Within r2SCAN, an O atom (of a hydroxyl; neighbours In at 2.23 Å (which has 5 O), In at 2.26 Å (5 O), Zn at 2.37 Å (4 O); H at 0.966 Å; 0.97 Å from the defect) at interstitial H (charge +1; as a hydroxyl; nearest metals In at 2.7 Å, In at 2.8 Å, Zn at 2.9 Å, In at 3.2 Å and In at 3.6 Å) in reduced-density amorphous InGaZnO4 (ρ = 4.75 g cm⁻³) (remark: such values missed their lab check; a learned potential made the glass; includes a lasting rearrangement of the glass) is found to have a ¹⁷O quadrupole coupling constant (C_Q) of -6.70 MHz and a η (EFG) of 0.43.